lone Ru atom adsorbed on Mo(110) with both in-plane lattice constants expanded by 1.5% / r2SCAN+rVV10 / distance to the nearest Mo atom (at the easiest hop's saddle) 2.32 Å / height above the clean surface's outermost atom (at the easiest hop's saddle) 1.78 Å / Bader charge (at the easiest hop's saddle) -0.57 e / magnitude of its Hirshfeld spin moment (at the easiest hop's saddle) 0.36 μB